Calculated properties

- I-42d CuInSe2 (110) deposited on F-43m YPtSb (110): r2SCAN+rVV10 with HSE06 band edges VBO (CuInSe2 − YPtSb) -0.959 eV, CBO (CuInSe2 − YPtSb) -0.860 eV
- I4/mcm Ba3SiO5(112) on P21/m HfSe3(001): r2SCAN+rVV10 with HSE06 band edges VBO (Ba3SiO5 − HfSe3) 0.400 eV, CBO (Ba3SiO5 − HfSe3) 4.51 eV